| compound | case | functional | distance from Ca to O (the 4th nearest O) [Å] | stretching force constant between Ca and O (the 4th nearest O) [eV/Å²] | distance from Ca to O (the 5th to 6th nearest O) [Å] | stretching force constant between Ca and O (the 5th to 6th nearest O) [eV/Å²] | distance from Ca to O (the 7th nearest O) [Å] | stretching force constant between Ca and O (the 7th nearest O) [eV/Å²] |
|---|---|---|---|---|---|---|---|---|
| monoclinic HfO2 | point defect Ca_Hf, net charge -2 e | PBEsol | 2.31 | 2.2 | 2.33 | 1.9 | 2.37 | 1.4 |